NaNbS2 [P63/mmc, No. 194], -2.25% biaxial strain in the (0001) plane, other dimensions held by PET-MAD-S 1.6 (machine-learned potential) => min. optical phonon freq. at Γ (imag. as negative) 60.57 cm⁻¹
AlCu [P-6m2, No. 187] by DFT (r2SCAN) => min. optical phonon freq. at Γ (imag. as negative) 179.5 cm⁻¹
InCuAl2O4 [P-6m2, No. 187], on the lattice of InCuGa2O4 by DFT (r2SCAN) => min. optical phonon freq. at Γ (imag. as negative) 63.85 cm⁻¹
SrGaGeH [P3m1, No. 156], +2% biaxial strain in the (10-10) plane, other dimensions held by DFT-PBEsol => min. optical phonon freq. at Γ (imag. as negative) 107.1 cm⁻¹
wurtzite CdSe [P63mc, No. 186], +3% uniaxial strain along [0001] by bond-order (force field) => min. optical phonon freq. at Γ (imag. as negative) 56.07 cm⁻¹
Te [P3121] by DFT-PBEsol => min. optical phonon freq. at Γ (imag. as negative) 80.23 cm⁻¹
MgSnN2 [P3m1, No. 156], on the lattice of MgGeN2 by DFT-PBEsol => min. optical phonon freq. at Γ (imag. as negative) 83.59 cm⁻¹
ordered W0.5Mo0.5 [Cmmm, No. 65], -2% biaxial strain in the (100) plane by DFT-PBEsol => min. optical phonon freq. at Γ (imag. as negative) 147.5 cm⁻¹
wurtzite GaAs [P63mc, No. 186], +2.4% biaxial strain in the (0001) plane, other dimensions held by DFT-PBE => min. optical phonon freq. at Γ (imag. as negative) 56.12 cm⁻¹
Ba3PbSn4O12 [Pmm2] by MACE-MPA-0 (machine-learned potential) => min. optical phonon freq. at Γ (imag. as negative) -80.98 cm⁻¹
wurtzite InAs [P63mc] by DFT (LDA) => min. optical phonon freq. at Γ (imag. as negative) 38.52 cm⁻¹
Sn2GeSiO8 [Cmm2, No. 35], +3% biaxial strain in the (010) plane, other dimensions held by DFT-PBE => min. optical phonon freq. at Γ (imag. as negative) 73.83 cm⁻¹